Computed values

| formula | symmetry | system | method | result |
|---|---|---|---|---|
| MnNiO$_2$ | Cmmm | at the lattice parameters of MgNiO$_2$ | optB88-vdW | DOS near E$_F$ (about ±0.4 eV) 0.623 states/eV per atom; spin polarization P close to the Fermi level 13.47 %; largest local spin magnetic moment μ$_{spin}$ 3.899 Bohr magnetons |
| La$_2$PdZn$_2$ | C2/m | - | HISS | DOS near E$_F$ (about ±0.4 eV) 0.519 states/eV per atom |
| TiCrN2 | C2/m | - | r²SCAN+rVV10 | DOS near E$_F$ (about ±0.4 eV) 0.251 states/eV per atom; spin polarization P close to the Fermi level -65.09 %; largest local spin magnetic moment μ$_{spin}$ 2.338 Bohr magnetons |
| Ge$_5$Sb$_3$ | Pm-3m | - | LAK | DOS near E$_F$ (about ±0.4 eV) 0.499 states/eV per atom |
| iridium oxide | P4$_2$/mnm | - | DFT-LDA | DOS near E$_F$ (about ±0.4 eV) 0.446 states/eV per atom |
| molybdenum phosphide | P-6m2 | - | WC | DOS near E$_F$ (about ±0.4 eV) 0.414 states/eV per atom |
| La6ZnCd3 | Amm2 | - | DFT (PBEsol) | DOS near E$_F$ (about ±0.4 eV) 1.052 states/eV per atom; G$_H$ 19.25 GPa; modulus of elasticity (Hill average) 49.18 GPa; highest phonon frequency at q = 0 for the cell used in the calculation 128.3 1/cm; mixing energy relative to La$_3$Zn$_2$ and La$_3$Cd$_2$ in the I4/mmm structure 8.345 meV/atom; ν$_{VRH}$ 0.277 |
| RuPtO$_4$ | Cmmm | - | DFT (PBEsol) | DOS near E$_F$ (about ±0.4 eV) 0.557 states/eV per atom |
| La3PSe2 | C2/m | - | HSEsol | DOS near E$_F$ (about ±0.4 eV) 0.365 states/eV per atom |
| Nb$_4$Ni$_4$SiGe$_3$ | I4mm | - | DFT (r2SCAN) | DOS near E$_F$ (about ±0.4 eV) 0.694 states/eV per atom; highest phonon frequency at q = 0 for the cell used in the calculation 397.6 1/cm; mixing energy relative to NbNiSi and NbNiGe in the P4/nmm structure 1.016 meV/atom |
| Ti$_4$TaV$_3$C$_4$ | R3m | - | hybrid DFT (HSE06) | DOS near E$_F$ (about ±0.4 eV) 0.514 states/eV per atom |
| Ca$_3$GaO | Pm-3m | - | hybrid DFT (HSE06) | DOS near E$_F$ (about ±0.4 eV) 0.461 states/eV per atom; highest phonon frequency at q = 0 for the cell used in the calculation 346.5 1/cm |
| Sc$_4$TiVNi$_6$ | C2/m | pressure: 10 GPa | HISS | DOS near E$_F$ (about ±0.4 eV) 0.380 states/eV per atom |
| LaNiO3 | R-3c | - | MS0 | DOS near E$_F$ (about ±0.4 eV) 0.112 states/eV per atom; spin polarization P close to the Fermi level 99.72 %; largest local spin magnetic moment μ$_{spin}$ 1.073 Bohr magnetons |
| Pd$_3$PtSn$_4$ | Pm | - | DFT (r2SCAN) | DOS near E$_F$ (about ±0.4 eV) 0.260 states/eV per atom; highest phonon frequency at q = 0 for the cell used in the calculation 188.0 1/cm; mixing energy relative to PdSn and PtSn in the Pnma structure -8.927 meV/atom |
| Sr$_4$Sc$_4$In$_3$Ga | I4mm | +2% strain along the [110] axis, no transverse cell relaxation | DFT-LDA | DOS near E$_F$ (about ±0.4 eV) 0.807 states/eV per atom |
| Ta2Se | P4/nmm | - | optB88-vdW | DOS near E$_F$ (about ±0.4 eV) 0.550 states/eV per atom |
| In$_5$Ga$_2$N$_3$As$_4$ | R3m | - | hybrid DFT (HSE06) | DOS near E$_F$ (about ±0.4 eV) 0.088 states/eV per atom |
| Ag$_2$P | Fm-3m | - | DFT (r2SCAN) | DOS near E$_F$ (about ±0.4 eV) 0.428 states/eV per atom; highest phonon frequency at q = 0 for the cell used in the calculation 247.5 1/cm |
| HfTaPd$_{10}$ | C2/m | - | LDA (VWN) | DOS near E$_F$ (about ±0.4 eV) 0.541 states/eV per atom |
| ScAlB$_4$ | P6/mmm | 2:2 superlattice | hybrid DFT (HSE06) | DOS near E$_F$ (about ±0.4 eV) 0.154 states/eV per atom |
| AgHgSc2Au4Si4 | Imm2 | - | rMS-RPBEl | DOS near E$_F$ (about ±0.4 eV) 0.346 states/eV per atom |
| SrCaAu$_2$Sb$_2$ | Cm | - | DFT (PBEsol) | DOS near E$_F$ (about ±0.4 eV) 0.306 states/eV per atom; highest phonon frequency at q = 0 for the cell used in the calculation 185.3 1/cm |
| Ba$_3$FeBi$_2$O$_9$ | P-3m1 | pressure: 6 GPa | DFT (PBEsol) | DOS near E$_F$ (about ±0.4 eV) 0.252 states/eV per atom; spin polarization P close to the Fermi level -55.42 %; largest local spin magnetic moment μ$_{spin}$ 2.617 Bohr magnetons |
| La4AsPBr4 | C2/m | - | r²SCAN+D3(BJ) | DOS near E$_F$ (about ±0.4 eV) 0.328 states/eV per atom; highest phonon frequency at q = 0 for the cell used in the calculation 270.4 1/cm; mixing energy relative to La$_2$PBr$_2$ and La$_2$AsBr$_2$ in the P-3m1 structure 0.816 meV/atom |
| Ti$_8$PbGe$_3$ | Imm2 | pressure: 2.5 GPa | TM | DOS near E$_F$ (about ±0.4 eV) 0.798 states/eV per atom |
| YScSb | P4/nmm | - | DFT (PBEsol) | DOS near E$_F$ (about ±0.4 eV) 0.864 states/eV per atom |
| CoNi3V2Si6 | Fmm2 | - | AM05 | DOS near E$_F$ (about ±0.4 eV) 0.552 states/eV per atom; mixing energy relative to Co$_2$VSi$_3$ and Ni$_2$VSi$_3$ in the P-4m2 structure -18.24 meV/atom |
| CaMgNb2B8 | Immm | - | BEEF-vdW | DOS near E$_F$ (about ±0.4 eV) 0.213 states/eV per atom |
| Ta4Pt | I4/m | - | DFT (PBEsol) | DOS near E$_F$ (about ±0.4 eV) 0.755 states/eV per atom; G$_H$ 82.63 GPa; modulus of elasticity (Hill average) 221.4 GPa; elastic constant C$_{11}$ 336.1 GPa; elastic constant C$_{12}$ 168.0 GPa; elastic constant C$_{13}$ 188.5 GPa |
| Hf$_2$V$_3$NbN$_6$ | P-6m2 | - | r²SCAN+rVV10 | DOS near E$_F$ (about ±0.4 eV) 0.402 states/eV per atom |
| MnFe$_3$Au$_2$C$_2$ | Pm | - | r²SCAN+rVV10 | DOS near E$_F$ (about ±0.4 eV) 0.551 states/eV per atom; spin polarization P close to the Fermi level -57.72 %; largest local spin magnetic moment μ$_{spin}$ 2.764 Bohr magnetons |